Formula	Symmetry	Theory	Remark	Enthalpy of formation [eV per atom]
Mn2CoAl2B2	Cmmm	r²SCAN+rVV10	doubtful: it includes the strain energy of another functional's geometry	-0.4
orthorhombic Ti2N2S	Cmc21, orthorhombic	PET-MAD-S 1.6 (machine-learned potential)	-	-1.5
monoclinic HfLi2Au2Hg	Cm, monoclinic	vdW-DF-cx	doubtful: it includes the strain energy of another functional's geometry	-0.3
monoclinic Cd5HgO6	C2/m, monoclinic	SevenNet-0+D3(BJ) (machine-learned potential)	-	-1.0
monoclinic KV2Br5Cl	Cm, monoclinic	SevenNet-0 (machine-learned potential)	-	-1.3
GaAlNSb	Cc	r2SCAN	-	-0.3
tetragonal ZrGa2Al	I-4m2, tetragonal	MS-B86bl	doubtful: it includes the strain energy of another functional's geometry	-0.6
hexagonal Hf3Zr3MnSn2	P-62m, hexagonal	PBEsol	-	-0.4
CaRuO3	Cmcm	rMS-RPBEl	doubtful: it includes the strain energy of another functional's geometry	-1.6
tetragonal Pt5Cu	P4/mmm, tetragonal	r²SCAN+SOC	doubtful: it includes the strain energy of another functional's geometry	0.0
Ca2Ag3AuGe2S8	P2	r²SCAN+rVV10	doubtful: it includes the strain energy of another functional's geometry	-0.8
triclinic ordered SnGeSe1.75S1.25	P1, triclinic	r²SCAN+rVV10	-	-0.4